compound, symmetry, case, theory, magnetic moment [μB/atom]
NiNbO4(100) surface, "C2/m, #12", 11.4 Å thick, DFT-HSE06, 0.17